Formula & Symmetry & Method & Result \\
\hline
KPSn & P6$_{3}$mc & DD-r2SCANH with spin-orbit coupling & excess of the least direct gap over the band gap by DD-r2SCANH 0.13 eV \\
demicheleite-(Cl) (BiClS) & - & DFT (r2SCAN) & electronic permittivity by r2SCAN 6.71 \\
LiCaSb & Pnma & hybrid DFT (HSE06) & calculated band gap 1.13 eV \\
La$_{2}$PbS$_{4}$ & I-42d & DFT (r2SCAN) & static permittivity 53.5 \\